Computed values

amorphous InGaZnO4 with a low mass density of 4.75 g cm⁻³, H atom (neighbours Ga at 1.71 Å (which has 4 O), In at 2.03 Å (5 O), In at 2.40 Å (5 O); nearest O at 2.49 and 2.50 Å) at interstitial H (charge -1; as H on metal; nearest metals Ga at 1.7 Å, In at 2.0 Å, In at 2.4 Å, In at 3.2 Å and Ga at 3.4 Å) by r²SCAN (remark: such values missed their lab check, which had only other elements; a learned potential made the glass; usually not the lowest form at this charge) => ²H quadrupole coupling constant C_Q 0.045 MHz, quadrupolar asymmetry 0.65